{"compound": "intermediate formed when MoOCl4 undergoes gas-phase ligand exchange with AlH(CH3)2 to yield MoH(O)Cl3 and Al(CH3)2Cl", "system": "singlet state, old and new bonds both present", "method": "ωB97X-V", "aluminum–chlorine distance for the bond that the reaction forms [angstrom]": 2.22, "Al-Cl Mayer bond order (bond formed by the reaction)": 0.74}
{"compound": "transition state of the gas-phase ligand exchange SiCl4 + Al(N(CH3)2)3 → SiCl3N(CH3)2 + Al(N(CH3)2)2Cl", "system": "singlet PES", "method": "ωB97X-D3(BJ)", "forming Al–Cl bond length [angstrom]": 2.61, "Al–Cl Mayer bond order (forming bond)": 0.29}
{"compound": "product complex for the gas-phase ligand-exchange reaction CrO2Cl2 + AlH3 → CrH(O)2Cl + AlH2Cl", "system": "S = 0", "method": "ωB97X-D3(BJ)", "aluminum–chlorine distance for the bond that the reaction forms [angstrom]": 2.08, "Al-Cl Mayer bond order (bond formed by the reaction)": 1.22}
{"compound": "pre-reaction complex of the gas-phase ligand exchange RuCl2(CO)3 + AlH3 → RuHCl(CO)3 + AlH2Cl", "system": "S = 0", "method": "ωB97X-D3(BJ)", "aluminum–chlorine distance for the bond that the reaction forms [angstrom]": 2.39, "Al-Cl Mayer bond order (bond formed by the reaction)": 0.48}
{"compound": "gaseous AlCl2(NMe3)⁺", "system": "singlet, cation of: dichloro(trimethylamine)aluminium", "method": "ωB97X-D3(BJ)", "Al(center)–Cl(ligand) distance [angstrom]": 2.039, "Al–N distance [angstrom]": 1.921, "θ_Cl-Al-Cl [°]": 131, "Cl-Al-N bond angle (min.) [°]": 113, "∠(Cl–Al–N)_max [°]": 115}
{"compound": "intermediate formed when CuCl undergoes gas-phase ligand exchange with Al(C2H5)3 to yield Cu(C2H5) and Al(C2H5)2Cl", "system": "singlet state, old and new bonds both present", "method": "ωB97X-D3(BJ)", "aluminum–chlorine distance for the bond that the reaction forms [angstrom]": 2.39, "Al-Cl Mayer bond order (bond formed by the reaction)": 0.51}
{"compound": "the gas-phase ligand exchange CrO2Cl2 + Al(CH3)3 → CrO2(CH3)Cl + Al(CH3)2Cl", "method": "ωB97X-D3(BJ)", "r_Al–Cl (new bond in product 2) [angstrom]": 2.11, "Mayer's bond order for the new aluminum-chlorine bond in the second-listed product": 1.14, "Hirshfeld charge of the aluminum atom in the second product [e]": 0.58}
{"compound": "product complex for the gas-phase ligand-exchange reaction ZnCl2 + AlI3 → ZnClI + AlClI2", "system": "S = 0", "method": "ωB97X-D3(BJ)", "aluminum–chlorine distance for the bond that the reaction forms [angstrom]": 2.18, "Al-Cl Mayer bond order (bond formed by the reaction)": 0.86}
{"compound": "SiCl(CH3)3 + AlH3 → SiH(CH3)3 + AlH2Cl ligand-exchange transition state in the gas phase", "system": "singlet PES", "method": "ωB97X-D3(BJ)", "forming Al–Cl bond length [angstrom]": 2.24, "Al–Cl Mayer bond order (forming bond)": 0.70}
{"compound": "product complex for the gas-phase ligand-exchange reaction SiCl4 + Al(CH3)3 → SiCl3CH3 + Al(CH3)2Cl", "system": "S = 0", "method": "ωB97X-D3(BJ)", "aluminum–chlorine distance for the bond that the reaction forms [angstrom]": 2.14, "Al-Cl Mayer bond order (bond formed by the reaction)": 1.04}
{"compound": "the transition state of the gas-phase ligand exchange SiH2Cl2 + Al(CH3)3 → SiH2ClCH3 + Al(CH3)2Cl", "system": "singlet path", "method": "ωB97X-D3(BJ)", "forming Al–Cl bond length [angstrom]": 2.25, "Al–Cl Mayer bond order (forming bond)": 0.67}
{"compound": "intermediate formed when NbCl5 undergoes gas-phase ligand exchange with AlH3 to yield NbHCl4 and AlH2Cl", "system": "singlet state, old and new bonds both present", "method": "ωB97X-D3(BJ)", "aluminum–chlorine distance for the bond that the reaction forms [angstrom]": 2.23, "Al-Cl Mayer bond order (bond formed by the reaction)": 0.71}
{"compound": "pre-reaction complex of the gas-phase ligand exchange Al(CH3)2Cl + AlH3 → AlH(CH3)2 + AlH2Cl", "system": "S = 0", "method": "ωB97X-D3(BJ)", "Al–Cl separation for the bond that undergoes scission in the reaction [angstrom]": 2.11, "Mayer bond index of the Al-Cl bond that the reaction cleaves": 1.15, "Al–H separation for the bond that undergoes scission in the reaction [angstrom]": 1.72, "Mayer bond index of the Al-H bond that the reaction cleaves": 0.47, "aluminum–hydrogen distance for the bond that the reaction forms [angstrom]": 1.72, "Al-H Mayer bond order (bond formed by the reaction)": 0.46}
{"compound": "pre-reaction complex of the gas-phase ligand exchange MoOCl3 + AlH(CH3)2 → MoH(O)Cl2 + Al(CH3)2Cl", "system": "S = 1/2", "method": "ωB97X-D3(BJ)", "aluminum–chlorine distance for the bond that the reaction forms [angstrom]": 3.91, "Al-Cl Mayer bond order (bond formed by the reaction)": 0.00}
{"compound": "product complex for the gas-phase ligand-exchange reaction AlCl3 + AlH(CH3)2 → AlHCl2 + Al(CH3)2Cl", "system": "S = 0", "method": "ωB97X-D3(BJ)", "aluminum–chlorine distance for the bond that the reaction forms [angstrom]": 2.32, "Al-Cl Mayer bond order (bond formed by the reaction)": 0.57}
{"compound": "MoOCl4 + AlH3 → MoH(O)Cl3 + AlH2Cl ligand-exchange transition state in the gas phase", "system": "reaction step 2 of 2 on the singlet potential energy surface", "method": "ωB97X-V", "aluminum–chlorine distance for the bond that the reaction forms [angstrom]": 2.19, "Al-Cl Mayer bond order (bond formed by the reaction)": 0.81}
{"compound": "intermediate formed when Al(CH3)2Cl undergoes gas-phase ligand exchange with Al(C2H5)3 to yield Al(C2H5)(CH3)2 and Al(C2H5)2Cl", "system": "singlet state, old and new bonds both present", "method": "ωB97X-D3(BJ)", "Al–Cl separation for the bond that undergoes scission in the reaction [angstrom]": 2.29, "Mayer bond index of the Al-Cl bond that the reaction cleaves": 0.63, "Al–C separation for the bond that undergoes scission in the reaction [angstrom]": 2.13, "Mayer bond index of the Al-C bond that the reaction cleaves": 0.58, "aluminum–carbon distance for the bond that the reaction forms [angstrom]": 2.15, "Al-C Mayer bond order (bond formed by the reaction)": 0.56}
{"compound": "gaseous [AlCl2(SMe)]2", "method": "PBE0-D3(BJ)", "d(Al-Cl), centre to ligand [angstrom]": 2.099, "d(Al-S), centre to ligand [angstrom]": 2.325, "intrinsic atomic orbital (IAO) charge of the central Al atom [e]": 0.82, "Bader charge of the central Al atom [e]": 2.38, "internuclear distance between the central atoms [angstrom]": 3.099}
{"compound": "the transition state of the gas-phase abstraction AlCl3 + CH3 → AlCl2 + CH3Cl", "system": "doublet path", "method": "ωB97X-D3(BJ)", "r(Al–Cl) for the bond being broken [angstrom]": 2.22, "Al-Cl Mayer bond order (breaking bond)": 0.93, "forming C–Cl bond length [angstrom]": 2.03, "C–Cl Mayer bond order (forming bond)": 0.56}
{"compound": "WOCl4 + Al(C2H5)3 → WO(C2H5)Cl3 + Al(C2H5)2Cl ligand-exchange transition state in the gas phase", "system": "singlet PES", "method": "ωB97X-D3(BJ)", "forming Al–Cl bond length [angstrom]": 2.17, "Al–Cl Mayer bond order (forming bond)": 0.88}
{"compound": "intermediate formed when RhCl(PF3)2 undergoes gas-phase ligand exchange with AlI3 to yield RhI(PF3)2 and AlClI2", "system": "singlet state, old and new bonds both present", "method": "ωB97X-D3(BJ)", "aluminum–chlorine distance for the bond that the reaction forms [angstrom]": 2.20, "Al-Cl Mayer bond order (bond formed by the reaction)": 0.78}
{"compound": "the product complex of the gas-phase ligand exchange SiHCl3 + Al(N(CH3)2)3 → SiHCl2N(CH3)2 + Al(N(CH3)2)2Cl", "system": "singlet", "method": "ωB97X-D3(BJ)", "aluminum–chlorine distance for the bond that the reaction forms [angstrom]": 2.12, "Al-Cl Mayer bond order (bond formed by the reaction)": 1.16}
{"compound": "gaseous AlCl2(Me-amd)⁻", "system": "doublet, anion of: dichloro(N,N'-dimethylacetamidinato)aluminium", "method": "ωB97X-D3(BJ)", "remark": "the ion is at best metastable", "Al(center)–Cl(ligand) distance [angstrom]": 2.176, "Al(center)–N(ligand) distance [angstrom]": 1.833, "θ_Cl-Al-Cl [°]": 105, "Cl-Al-N bond angle (min.) [°]": 118, "∠(Cl–Al–N)_max [°]": 120, "θ_N-Al-N [°]": 75}
{"compound": "NbCl5 + Al(CH3)3 → Nb(CH3)Cl4 + Al(CH3)2Cl ligand-exchange transition state in the gas phase", "system": "reaction step 2 of 2 on the singlet potential energy surface", "method": "ωB97X-D3(BJ)", "aluminum–chlorine distance for the bond that the reaction forms [angstrom]": 2.17, "Al-Cl Mayer bond order (bond formed by the reaction)": 0.86}